wurtzite GaN (space group P63mc), S on N's site next to a vacancy of N, net spin 1 μB at charge +1 and 0 μB at charge 0 | DFT-r2SCAN (remark: this method missed its lab check) | transition level above valence band (+1/0) 1.95 eV | transition level below conduction band (+1/0) 0.42 eV
Nb on W's site beside C on S's site in free-standing monolayer 2H-WS2 | dielectric-dependent range-separated hybrid r2SCAN (remark: such values missed their lab check) | transition level above valence band (+1/0) 0.20 eV | transition level below conduction band (+1/0) 2.73 eV | transition level relative to the vacuum level (+1/0) -6.23 eV | transition level above valence band (0/-1) 1.13 eV | transition level below conduction band (0/-1) 1.80 eV | transition level relative to the vacuum level (0/-1) -5.30 eV
zinc blende AlP, Ag_Al defect | DD-RSH-CAM (remark: less sure for a partly filled d or f shell) | transition level above valence band (+1/0) 0.39 eV | transition level below conduction band (+1/0) 2.10 eV | transition level above valence band (0/-1) 1.02 eV | transition level below conduction band (0/-1) 1.47 eV | transition level above valence band (-1/-2) 1.50 eV | transition level below conduction band (-1/-2) 0.99 eV
ferroelectric LiNbO3 (space group R3c), interstitial Ag | r2SCAN with HSE06 band edges (remark: a lower state may be missing; less sure for a partly filled d or f shell; a charge may not be stable; the host's gap is unsure; the guest may have taken a host atom's site) | transition level above valence band (+3/+2) 1.75 eV | transition level below conduction band (+3/+2) 3.28 eV | transition level above valence band (+2/+1) 1.94 eV | transition level below conduction band (+2/+1) 3.10 eV
ordered Ga0.5Al0.5Sb (space group P-4m2, no. 115), Ni_i defect, an ordered alloy | DD-RSH-CAM (remark: a lower state may be missing; spin-orbit coupling matters here, and is left out; a less sure level; may be too deep; less sure for a partly filled d or f shell; this method missed its lab check) | transition level above valence band (+1/0) 1.11 eV | transition level below conduction band (+1/0) 0.05 eV
Al2MgO4 spinel (space group Fd-3m, no. 227), Ti_Al defect | DD-RSH-CAM (remark: less sure for a partly filled d or f shell; the host's gap may be too wide; this method missed its lab check) | transition level above valence band (+1/0) 4.98 eV | transition level below conduction band (+1/0) 4.26 eV | transition level above valence band (0/-1) 7.58 eV | transition level below conduction band (0/-1) 1.66 eV
InGaZnO4 (space group P2/m), Sn on Ga's site next to interstitial F, with its cations ordered, net spin 1 μB at charge +1 and 0 μB at charge 0 | DFT-HSE06 | transition level above valence band (+1/0) 0.62 eV | transition level below conduction band (+1/0) 2.40 eV
monoclinic O2Zr (space group P21/c, no. 14), Sr_Zr defect, net spin 1 μB at charge +1 and 0 μB at charge 0 | HISS (remark: the same atoms are lower as another defect; this method missed its lab check) | transition level above valence band (+1/0) 1.28 eV | transition level below conduction band (+1/0) 4.86 eV
AsGa, Pt_Ga defect, in its lowest form at each charge | DD-r2SCAN (remark: the spin is unsure) | transition level above valence band (+1/0) 0.18 eV | pressure coefficient of the transition level's height above the valence band (+1/0) 3 meV/GPa | pressure coefficient of the transition level's depth below the conduction band (+1/0) 110 meV/GPa
rutile SnO2 (space group P42/mnm), Fe on Sn's site, net spin 4 μB at charge 0 and 5 μB at charge -1 | DFT-r2SCAN (remark: this method missed its lab check) | transition level above valence band (0/-1) 0.77 eV | transition level below conduction band (0/-1) 1.01 eV
O3PbZr (space group Pbam, no. 55), Re_Pb defect, on the 4h site with 8 O neighbours at a mean 2.73 Å | DFT-HSE06 (remark: spin-orbit coupling matters here, and is left out; less sure for a partly filled d or f shell; an unsure finite-size correction; the host's gap is unsure) | transition level above valence band (+5/+4) 1.30 eV | transition level below conduction band (+5/+4) 2.63 eV
antiferrodistortive O3SrTi, Mg_Ti defect, net spin 1 μB at charge -1 and 0 μB at charge -2 | HISS (remark: one charge is never the lowest (negative U); depends on the cell's size; the host itself traps this carrier about as well; may include a distortion of the host itself; this method missed its lab check) | transition level above valence band (-1/-2) 0.72 eV | transition level below conduction band (-1/-2) 3.34 eV